Simulation summary

* gas-phase dissociative electron attachment e⁻ + Me2S2 → CH3SS + CH3⁻, parent molecule: dimethyl disulfide: CCSD(T)//ωB97X-D3(BJ) (remark: not checked against measurements) thermochemical threshold energy at 0 K 2.41 eV
* initially bare, fully dehydroxylated (siloxane-bridged) α-quartz SiO2(0001) after loss of 1.4 O/nm² and uptake of 2 Cl per O lost, in-plane supercell area: 1.44 nm2: r2SCAN+rVV10 (remark: a rebuilt layer, which a real surface needn't reach; from a provisional projection) mean ICOHP of the intact back bonds to O before the modification (lifted surface Si bonded to 2 Cl of the added atoms) -9.18 eV, mean ICOHP of the intact back bonds to O after the modification (lifted surface Si bonded to 2 Cl of the added atoms) -8.56 eV
* amorphous Ta2O5 with 4.7 OH per 100 Å² of surface, reaction [C2H5O]* + MoCl5 → Cl* + [C2H5O]MoCl4 at a full inhibitor layer of ethanol (bound by EtOH + OH* → C2H5O* + H2O; 4.7 per nm²), 1.27 nm² periodic slab model: r2SCAN+rVV10 (remark: not checked against measurements; one patch of a glass that a learned potential made; the slab has a lower form) reaction energy (from the separated reactants to the separated products) -0.15 eV
* ZB Al0.75Sc0.25N:Mg (Mg on 6.25% of cation sites, compensating V_N on 2.08% of N sites), cell and ions relaxed to zero stress, single Al33Sc12Mg3N47 SQS cell: HSE06 on r2SCAN+rVV10 geometries (remark: this method missed its lab check) calculated band gap (counting any defect levels) 1.45 eV